First-principles data

1. cotunnite (PbCl2) [Pnma], +3.6% biaxial strain in the (010) plane, other dimensions held: PBEsol mean NN distance 2.823 Å, smallest first-neighbour distance of lead 2.788 Å, maximum first-shell bond length around lead 3.234 Å
2. cubic indium monobismuthide [#216], -2.4% biaxial strain in (110), no Poisson relaxation: PBE mean NN distance 2.917 Å, smallest first-neighbour distance of indium 2.917 Å, maximum first-shell bond length around indium 2.925 Å
3. trigonal Ta<sub>6</sub>CN<sub>2</sub> [#149], +2.4% [0001] uniaxial strain, lateral dimensions fixed: LDA mean NN distance 2.158 Å, smallest first-neighbour distance of tantalum 2.157 Å, maximum first-shell bond length around tantalum 2.165 Å
4. tetragonal Sr<sub>2</sub>TiNbO<sub>6</sub> [#123], +3% [100] uniaxial strain, lateral dimensions fixed: PBEsol mean NN distance 2.136 Å, smallest first-neighbour distance of titanium 1.973 Å, maximum first-shell bond length around titanium 2.039 Å
5. hexagonal ZrClF [#194], at the lattice parameters of TiClF: LDA mean NN distance 2.069 Å, mean Zr-site bond distance (CN = 2) 1.937 Å
6. Hf3TiSSe7, sheet, +2% biaxial strain in its plane: PBEsol mean NN distance 2.595 Å, separation of the outermost nuclei along the surface normal 3.179 Å, smallest first-neighbour distance of hafnium 2.532 Å, maximum first-shell bond length around hafnium 2.690 Å
7. Hf<sub>2</sub>PtSnS<sub>8</sub>, two-dimensional crystal: PBEsol mean NN distance 2.482 Å, separation of the outermost nuclei along the surface normal 3.014 Å, lattice parameter along the a axis 3.586 Å, b-axis length 12.10 Å, mean Pt-site bond distance (CN = 6) 2.421 Å
8. hexagonal tantalum(III) nitride [#187], at the lattice parameters of MoN: PBE mean NN distance 2.188 Å, mean Ta-site bond distance (CN = 6) 2.188 Å
9. hexagonal CrAl<sub>5</sub> [#182], +1.5% biaxial strain in (0001), no Poisson relaxation: PBE mean NN distance 2.726 Å, smallest first-neighbour distance of chromium 2.719 Å, maximum first-shell bond length around chromium 2.830 Å
10. NbMo<sub>2</sub>S<sub>4</sub>TeSe, two-dimensional crystal: PBEsol mean NN distance 2.452 Å, separation of the outermost nuclei along the surface normal 3.826 Å, lattice parameter along the a axis 3.186 Å, b-axis length 16.95 Å, mean Nb-site bond distance (CN = 4) 2.425 Å
11. tetragonal Sc<sub>5</sub>In<sub>2</sub>N<sub>7</sub> [#139], +1.5% [001] uniaxial strain, lateral dimensions fixed: PBE mean NN distance 2.267 Å, smallest first-neighbour distance of indium 2.283 Å, maximum first-shell bond length around indium 2.417 Å
12. tetragonal MnFeCo<sub>3</sub>Ni<sub>3</sub> [#99], +2% [110] uniaxial strain, lateral dimensions fixed: PBEsol mean NN distance 2.453 Å, smallest first-neighbour distance of nickel 2.462 Å, maximum first-shell bond length around nickel 2.513 Å